Crystal	Symmetry	Functional	Result
Hf2ZrC3	P-3m1	DFT (r2SCAN)	shear elastic modulus 187 GPa; Young's modulus 445 GPa; negative ratio of transverse to axial strain 0.19; density ρ 10.6 g/cc; bulk modulus of elasticity 240 GPa; elastic anisotropy index Aᵁ 0.01
CrRh5Ga4	Pmmm	DFT (r2SCAN)	average volume per atom 13.6 A^3/atom
TlYP2S6	P2_1	DFT (r2SCAN)	Eg (r2SCAN, no SOC) 2.47 eV
YInSe3	R3m	r2SCAN+rVV10	electron effective mass in the ab plane 0.21 m_0; electron effective mass along c 0.22 m_0
Pd9AuSn2	P4/mmm	DFT (r2SCAN)	average volume per atom 15.9 A^3/atom
Rb2Be(SO4)2·2H2O	P2_1/c	hybrid DFT (HSE06)	calculated E_gap 6.99 eV
Bi2MnRhO8	Cmmm	DFT (r2SCAN)	bulk modulus B0 179 GPa
alpha-VO(TeO3)	P2_1/c	r2SCAN+U	V atomic magnetic moment μ(V) 0.76 μB
barium diselenide	C2/c	r2SCAN+rVV10	Pugh's ratio B/G 2.72; longitudinal wave speed cL 3.26 km s⁻¹; shear sound velocity 1.62 km s⁻¹; Debye-averaged speed of sound 1.82 km s⁻¹; θ_Debye 169 K; κ_min 0.35 W/(m·K)
Hf3Mn2Co	Pmmm	DFT (r2SCAN)	minimum Hf–Mn interatomic distance 2.71 Å; minimum Hf–Co interatomic distance 2.75 Å
FrCr(SeO4)2	R-3	r2SCAN+U shifted to the HSE06 gap	n(E ⊥ c) at 589 nm 1.76; refractive index n in the crystallographic c direction at λ = 589 nm 1.74
Sc2MgGaC	P4/mmm	DFT (r2SCAN)	3d orbital population per Sc atom (occupied states) 1.8; occupied Sc 3d band center relative to the Fermi level -1.91 eV; 4s orbital population per Ga atom (occupied states) 1.4; occupied Ga 4s band center relative to the Fermi level -6.05 eV; 4p orbital population per Ga atom (occupied states) 2.9; occupied Ga 4p band center relative to the Fermi level -1.47 eV